Simulation summary

[r2SCAN+rVV10] In₆SnBi₂ in Amm2, no. 38: In 5s electron count per atom (filled states) = 1.4, normalized first moment of the occupied In 5s projected density of states about E_F = -4.56 eV, In 5p electron count per atom (filled states) = 1.6, Sn 5s electron count per atom (filled states) = 1.4, normalized first moment of the occupied Sn 5s projected density of states about E_F = -7.06 eV, Sn 5p electron count per atom (filled states) = 2.6
[r2SCAN+rVV10] Y₆AuSb₂ in P6̄2m, no. 189: Y 4d electron count per atom (filled states) = 2.1, normalized first moment of the occupied Y 4d projected density of states about E_F = -1.90 eV, Au 5d electron count per atom (filled states) = 9.4, normalized first moment of the occupied Au 5d projected density of states about E_F = -5.25 eV, Sb 5s electron count per atom (filled states) = 1.5, normalized first moment of the occupied Sb 5s projected density of states about E_F = -9.98 eV
[r2SCAN+rVV10] RbPbSb in P6₃mc, no. 186: Sb 5s electron count per atom (filled states) = 1.7, occupied Sb 5s band centre relative to the VBM = -8.78 eV, Sb 5p electron count per atom (filled states) = 3.7, occupied Sb 5p band centre relative to the VBM = -1.95 eV
[r²SCAN] Ti₅Re₄Ga in P4/mmm, no. 123: Ti 3d electron count per atom (filled states) = 2.9, normalized first moment of the occupied Ti 3d projected density of states about E_F = -1.87 eV, Re 5d electron count per atom (filled states) = 6.1, normalized first moment of the occupied Re 5d projected density of states about E_F = -2.10 eV, Ga 4s electron count per atom (filled states) = 1.2, normalized first moment of the occupied Ga 4s projected density of states about E_F = -6.91 eV
[r²SCAN] V6PtGe in Pm-3: Ge 4p electron count per atom (filled states) = 3.3, normalized first moment of the occupied Ge 4p projected density of states about E_F = -3.93 eV
[r²SCAN] Hf₂Ti₄Sn₃C₃ in C2/c, no. 15: Hf 5d electron count per atom (filled states) = 3.1, Ti 3d electron count per atom (filled states) = 2.8, normalized first moment of the occupied Ti 3d projected density of states about E_F = -2.56 eV, Sn 5s electron count per atom (filled states) = 1.4, normalized first moment of the occupied Sn 5s projected density of states about E_F = -7.88 eV, Sn 5p electron count per atom (filled states) = 2.8
[r2SCAN+U] K₂BaPu₂O₇ in I4/mmm, no. 139: Pu 5f electron count per atom (filled states) = 4.7, occupied Pu 5f band centre relative to the VBM = -1.77 eV, O 2p electron count per atom (filled states) = 4.8, occupied O 2p band centre relative to the VBM = -2.36 eV
[r²SCAN] ZnSnTeO6 in P-31c: Zn 3d electron count per atom (filled states) = 9.9, occupied Zn 3d band centre relative to the VBM = -3.90 eV, Sn 5s electron count per atom (filled states) = 0.6, occupied Sn 5s band centre relative to the VBM = -7.09 eV, Sn 5p electron count per atom (filled states) = 0.9, occupied Sn 5p band centre relative to the VBM = -4.67 eV
[r2SCAN+rVV10] C₁₆H₁₄CdO₇ in P1̄, no. 2: O 2p electron count per atom (filled states) = 4.7, occupied O 2p band centre relative to the VBM = -4.77 eV
[r²SCAN] Ca₂Pd₃AuAs₄ in P4̄m2, no. 115: Pd 4d electron count per atom (filled states) = 9.3, normalized first moment of the occupied Pd 4d projected density of states about E_F = -3.54 eV, Au 5d electron count per atom (filled states) = 9.6, normalized first moment of the occupied Au 5d projected density of states about E_F = -5.00 eV, As 4s electron count per atom (filled states) = 1.7, normalized first moment of the occupied As 4s projected density of states about E_F = -11.34 eV
[r²SCAN] Zr10CrSb5 in I422: Sb 5p electron count per atom (filled states) = 3.6, normalized first moment of the occupied Sb 5p projected density of states about E_F = -3.73 eV
[r²SCAN] VRu₄Si₃ in P4/mmm, no. 123: V 3d electron count per atom (filled states) = 3.8, normalized first moment of the occupied V 3d projected density of states about E_F = -2.59 eV, Ru 4d electron count per atom (filled states) = 7.5, normalized first moment of the occupied Ru 4d projected density of states about E_F = -3.67 eV, Si 3p electron count per atom (filled states) = 2.6, normalized first moment of the occupied Si 3p projected density of states about E_F = -5.51 eV